Calculations on a freestanding (100)-oriented ZrO2 thin film 6 cation layers thick, cut from the ferroelectric orthorhombic Pca2_1 phase (polar axis c, 1×2 cell, bare, doped with 2 Dy for Zr and 1 O vacancy per 51 Å² cell, dopants in the second cation layer) with r²SCAN+rVV10 (remark: not checked against measurements; the doped film is only metastable) yield an E_sol(Dy) per Dy, bixbyite Dy2O3 absorbed, monoclinic ZrO2 expelled of 0.495 eV per Dy and a dopant-induced shift in the vacuum-level step ΔE_vac (dopant side minus far side) of -0.38 eV.